With HSE06, we obtain for MgAs2O6 in P-31m (-0.8% uniaxial strain along [11-20]) a computed direct band gap of 5.696 eV, an energy relative to the unstrained structure of 0.659 meV atom⁻¹ and a uniaxial stress (+ tensile, − compressive) of -2.645 GPa.
Calculations on CaB2SiO6 in R-3 with WC yield a computed direct band gap of 5.954 eV.
Calculations on GaCl (gallium(I) chloride) in C2/m with B3LYP yield a computed direct band gap of 1.711 eV.
With LDA, we obtain for Li2NbSbO6 in R-3 (on the lattice of Li2NbBiO6) a computed direct band gap of 3.066 eV.
With TASK, we obtain for InSbTe3 in R3m (+3% shear strain between [1-100] and [0001]) a computed direct band gap of 1.036 eV.
With GW (G0W0 from HSE06), we obtain for NaGaS2 in P-3m1 (on the lattice of NaInS2) a computed direct band gap of 3.158 eV.
Calculations on AlB2N3 in Imm2 with GW (G0W0 from r2SCAN) yield a computed direct band gap of 4.997 eV.
With HSE06+D3(BJ), we obtain for SbN9 in R-3 (at 4 GPa) a computed direct band gap of 3.307 eV.